Crystal & Symmetry & Functional & Result \\
\hline
Hf2Ru3Sn & P4/mmm & r²SCAN & resistivity–mean free path product along the worst axis 224 ×10⁻¹⁶ Ω m² \\
Cu14NiSn & Amm2 & r²SCAN & resistivity–mean free path product along the worst axis 11.2 ×10⁻¹⁶ Ω m² \\
La2PSe & Pmmn & r²SCAN+rVV10 & resistivity–mean free path product along the worst axis 32.2 ×10⁻¹⁶ Ω m² \\
Au2CLa6 & P21/c & r²SCAN & resistivity–mean free path product along the worst axis 38.7 ×10⁻¹⁶ Ω m² \\
P4Sn & P21/c & r²SCAN & resistivity–mean free path product along the worst axis 122 ×10⁻¹⁶ Ω m² \\
CuLa2Pd3Si4 & P-4m2 & r²SCAN & resistivity–mean free path product along the worst axis 22.7 ×10⁻¹⁶ Ω m² \\
As2CaO6Rb3 & P-3m1 & r²SCAN & resistivity–mean free path product along the worst axis 90.4 ×10⁻¹⁶ Ω m²; spin polarisation of the current -100 % \\
B6TaZr2 & P6/mmm & r²SCAN & resistivity–mean free path product along the worst axis 10.2 ×10⁻¹⁶ Ω m² \\
Am2MoN4 & Fddd & r²SCAN & resistivity–mean free path product along the worst axis 105 ×10⁻¹⁶ Ω m²; spin polarisation of the current 100 % \\
IrLa2Pt3Sb4 & P-4m2 & r²SCAN & resistivity–mean free path product along the worst axis 42.7 ×10⁻¹⁶ Ω m² \\
Ba5CaMg4 & P4/mmm & r²SCAN & resistivity–mean free path product along the worst axis 49.0 ×10⁻¹⁶ Ω m² \\
IrMg8Zn2 & Imm2 & r²SCAN & resistivity–mean free path product along the worst axis 19.9 ×10⁻¹⁶ Ω m² \\